{"compound": "hexagonal ZrOsSi", "space_group": "P-62m", "method": "GGA-PBEsol", "remark": "without LO-TO splitting", "highest optical phonon frequency at Γ [cm^-1]": 416}
{"compound": "monoclinic HfSe3", "space_group": "P2_1/m", "method": "rVV10", "remark": "doubtful: the smearing may have much effect on the result; without LO-TO splitting", "highest optical phonon frequency at Γ [cm^-1]": 259, "experimental value": "highest zone-centre phonon = 296 cm⁻¹ (type B, Ag diatomic stretching mode, Raman scattering)"}
{"compound": "rhombohedral HgInPSe", "space_group": "R3m", "method": "PET-OMAD-S (machine-learned potential)", "remark": "without LO-TO splitting", "highest optical phonon frequency at Γ [cm^-1]": 301}
{"compound": "monoclinic LaAlSeS", "space_group": "Pm", "system": "+0.8% biaxial strain in the (001) plane", "method": "HISS", "remark": "without LO-TO splitting", "highest optical phonon frequency at Γ [cm^-1]": 341}
{"compound": "orthorhombic LiRhF4", "space_group": "Cmmm", "system": "+2.4% uniaxial strain along [010]", "method": "SG4", "remark": "without LO-TO splitting", "highest optical phonon frequency at Γ [cm^-1]": 557}
{"compound": "hexagonal TiIrGe", "space_group": "P-6m2", "system": "+0.75% uniaxial strain along [0001]", "method": "GGA-PBEsol", "remark": "without LO-TO splitting", "highest optical phonon frequency at Γ [cm^-1]": 265}
{"compound": "trigonal GaB2P2Sb", "space_group": "P3m1", "method": "HSE06 hybrid DFT", "remark": "without LO-TO splitting", "highest optical phonon frequency at Γ [cm^-1]": 737}
{"compound": "tetragonal RaAuSeF", "space_group": "P4/nmm", "method": "HSE06 hybrid DFT", "remark": "without LO-TO splitting", "highest optical phonon frequency at Γ [cm^-1]": 244}